We ran r2SCAN+rVV10 with HSE06 band edges on indium(101)/boron arsenide (110), fit 3 (remark: this method failed a lab check: a barrier's change between two metals on one substrate) and found that its n-type barrier height is 1.57 eV and its p-type barrier height is 0.180 eV.